Simulation summary

OFR2 predicts that the lanthanum zinc silicide LaZnSi in P-6m2, No. 187 has a density of states within about 0.4 eV of the Fermi level of 0.636 states/eV per atom.
r²SCAN predicts that La2Ag in I4/mmm has a density of 6.973 g/cm³, a mean distance to the nearest neighbour of 3.290 Å, a lattice constant a of 3.865 Å and a mean distance from the La site to its 9 nearest neighbours of 3.511 Å.
MACE-MPA-0 (machine-learned potential) gives RbAlO2 in I-42d a shear modulus (Hill average) of 30.08 GPa, a Young's modulus (Hill average) of 78.85 GPa, an elastic constant C11 of 147.8 GPa, an elastic constant C12 of 17.34 GPa, an elastic constant C13 of 54.29 GPa and an elastic constant C33 of 84.13 GPa.
r2SCAN+D3(BJ) predicts that GaAsO$_{4}$ in F-43m, No. 216 has a theoretical smallest direct gap of 3.754 eV.
rev-vdW-DF2 predicts that the Sc-Cu-Pt-Sn compound ScCuPtSn in F-43m, No. 216 has a density of states within about 0.2 eV of the Fermi level of 0.385 states/eV per atom and a mean Fermi velocity of 5.229 10⁵ m/s.
AM05 gives ordered Ga$_{2}$Al$_{0.5}$In$_{0.5}$NAs$_{2}$ in P1, No. 1 a density of states within about 0.4 eV of the Fermi level of 0.055 states/eV per atom.
r²SCAN gives In2BiSbO8 in Immm a density of 7.436 g/cm³, a mean distance to the nearest neighbour of 2.029 Å, a lattice constant a of 6.540 Å, a lattice constant b of 6.719 Å, a lattice constant c of 6.997 Å and a mean distance from the In site to its 6 nearest neighbours of 2.150 Å.
GLLB-SC gives the magnesium zinc oxide Mg$_{2}$ZnO$_{3}$ in P4/nmm, No. 129 (+3% uniaxial strain along [100]) a theoretical smallest direct gap of 4.974 eV.
rev-vdW-DF2 predicts that CdI2-type HfSe$_{2}$ (-2% uniaxial strain along [0001]) has an energy relative to the unstrained cell of 1.933 meV/atom and a uniaxial stress, positive in tension of -0.892 GPa.
GGA-PBEsol predicts that the Zr-Ni-Zn-Al compound ZrNiZnAl in P-6m2, No. 187 has a density of states within about 0.2 eV of the Fermi level of 0.320 states/eV per atom, a shear modulus (Hill average) of 73.34 GPa, a Young's modulus (Hill average) of 187.0 GPa, an elastic constant C11 of 238.2 GPa, an elastic constant C12 of 94.84 GPa and an elastic constant C13 of 84.35 GPa.
DFT-LDA gives the sodium lithium lanthanum phosphide NaLi$_{2}$LaP$_{2}$ in P-3m1, No. 164 (remark: without LO-TO splitting) a highest zone-center phonon frequency of 411 cm⁻¹.
HSE06+D3(BJ) gives ordered SnS$_{1.75}$Te$_{0.25}$ in Pm, No. 6 a theoretical band gap of 0.39 eV.
DFT-LDA gives CaIn$_{2}$SiGe in C2/m, No. 12 a density of states within about 0.2 eV of the Fermi level of 0.151 states/eV per atom.
GGA-PBEsol predicts that the titanium aluminum boride Ti$_{3}$AlB in Pm-3m, No. 221 has a formation energy of -0.40 eV per atom.
DD-RSH-CAM gives 6H-SiC in P6$_{3}$mc, No. 186 (+3% biaxial strain in the (11-20) plane) a theoretical band gap of 2.85 eV. Experiment gives unstrained SiC (6H, P63mc) a band gap of 3.0 eV (298 K).
GGA-PBEsol predicts that ordered Sc$_{0.5}$In$_{0.25}$Al$_{0.25}$N in P3m1, No. 156 has a hole mass (harmonic mean over directions) of 0.614 m_e, a shear modulus (Hill average) of 49.87 GPa, a Young's modulus (Hill average) of 134.5 GPa, an elastic constant C11 of 240.9 GPa and an elastic constant C12 of 129.4 GPa.
DFT-LDA gives Al$_{5}$C$_{3}$N in P6$_{3}$mc, No. 186 (remark: doubtful: it includes the strain energy of another functional's geometry) a formation energy of -0.43 eV per atom.
GGA-PBEsol predicts that ordered Hf$_{0.5}$Ti$_{0.5}$Ru in Fm-3m, No. 225 has a lowest optical phonon at the zone centre (negative if imaginary) of 180.1 cm⁻¹.
GGA-PBEsol predicts that orthorhombic BeSiN2 in Pna21 (+0.8% biaxial strain in the (001) plane) has a theoretical band gap of 4.98 eV.
GGA-PBEsol predicts that La$_{2}$AsS in P4/mmm, No. 123 has a density of states within about 0.2 eV of the Fermi level of 0.383 states/eV per atom, a mean Fermi velocity of 6.558 10⁵ m/s, a shear modulus (Hill average) of 44.96 GPa, a Young's modulus (Hill average) of 113.6 GPa, an elastic constant C11 of 136.4 GPa and an elastic constant C12 of 80.60 GPa.
HSE predicts that Ag3AlGa2Se6 in C2 (remark: doubtful: it includes the strain energy of another functional's geometry) has an energy of mixing from AgAlSe2 and AgGaSe2 in the P-4m2 structure of 0.479 meV/atom.
HSE gives the potassium strontium antimonide KSrSb in P4/nmm, No. 129 a volume of 44.4 Å³ per atom.
r2SCAN+rVV10 predicts that β-KrF$_{2}$ in P4$_{2}$/mnm, No. 136 (at 0.5 GPa) has a volume of 18.7 Å³ per atom.
SevenNet-0 (machine-learned potential) predicts that NbTi$_{3}$Si$_{2}$Ge$_{2}$ in Pm, No. 6 has a shear modulus (Hill average) of 47.26 GPa, a Young's modulus (Hill average) of 125.5 GPa, a Poisson's ratio (Hill average) of 0.328, a longitudinal speed of sound in a polycrystal of 5.633 km/s, a transverse speed of sound in a polycrystal of 2.851 km/s and an elastic Debye temperature of 380.5 K.